Simulation summary

Crystal; Case; Theory; Remark; Result
the reaction AlH3(N(CH3)3)* → AlH3* + N(CH3)3* on Al/Sc-terminated Al3Sc(111) precovered with 6.9 Cl per nm²; 1.16 nm² cell; optB88-vdW//rev-vdW-DF2; "the same calculation in rev-vdW-DF2 missed its lab check on clean surfaces' barriers; only an estimate, as no saddle converged"; "apparent activation energy relative to the gas-phase reactant -0.54 eV; transition-state energy relative to that on the clean surface, both referenced to the gas phase 0.32 eV"
surface reaction RuCl4* → RuCl3* + Cl* on CsCl-type RuSi (110), Ru/Si-terminated, carrying 12.3 H per nm² beforehand; 0.97 nm² of surface per periodic cell; rev-vdW-DF2; "this method missed its lab check on clean surfaces' barriers; the saddle has no imaginary mode on a rigid slab; the layer rearranges into a higher form than its reference, and a lower one may exist"; "apparent activation energy relative to the gas-phase reactant -1.91 eV; transition-state energy relative to that on the clean surface, both referenced to the gas phase 2.07 eV"
*HCOOH → *HCOO + *H on N(CH3)2*-precovered Mo(110), 2.7 N(CH3)2* nm⁻²; 1.12 nm² of surface per periodic cell; optB88-vdW//rev-vdW-DF2; "the same calculation in rev-vdW-DF2 missed its lab check on clean surfaces' barriers; any barrier to entering the layer is left out"; apparent activation energy relative to the gas-phase reactant -1.18 eV
AlH(CH3)2* → AlH(CH3)* + CH3* on F-precovered, Al-terminated RuAl(100) (13.0 F/nm²); 1.07 nm² of surface per periodic cell; RPBE//rev-vdW-DF2; "the barrier may be too high, as the path starts above the reactants' lowest state; the saddle has no imaginary mode on a rigid slab; the surface itself rearranges; the layer rearranges into a higher form than its reference, and a lower one may exist; any barrier to entering the layer is left out; the saddle is mainly another motion than the bond's breaking"; apparent activation energy relative to the gas-phase reactant 0.88 eV
reaction Ni(CH2CHCH2)(Cp)* → Ni(Cp)* + CH2CHCH2* on Si-terminated NiSi2(111) precovered with 5.2 I per nm²; 1.15 nm² of surface per periodic cell; RPBE//rev-vdW-DF2; any barrier to entering the layer is left out; apparent activation energy relative to the gas-phase reactant 1.11 eV
step HCOOH* → CHOH* + O* on hfac-precovered Ir(111) (1.9 hfac/nm²); 1.61 nm² cell, hfac: hexafluoroacetylacetonate; rev-vdW-DF2; "this method missed its lab check on clean surfaces' barriers; any barrier to entering the layer is left out"; apparent activation energy relative to the gas-phase reactant 0.18 eV
splitting of surface-bound AlCl3 into surface-bound AlCl2 and Cl on the Al/Ni-terminated (110) face of NiAl already carrying 3.2 CH2CHCH2 adsorbates per square nanometer; 0.94 nm² of surface per periodic cell; r²SCAN+rVV10//rev-vdW-DF2; "the same calculation in rev-vdW-DF2 missed its lab check on clean surfaces' barriers; the surface itself rearranges; any barrier to entering the layer is left out"; apparent activation energy relative to the gas-phase reactant -1.55 eV
elementary step SiCl4* → SiCl3* + Cl* on the Si termination of TaSi2(10-12) at 17.7 nm⁻² Ta precoverage; 1.53 nm² of surface per periodic cell; RPBE//rev-vdW-DF2; "the layer has a lower arrangement that the search missed; the surface itself rearranges; the path may rise further; only an estimate, as no saddle converged; further bonds break past the saddle"; apparent activation energy relative to the gas-phase reactant 0.26 eV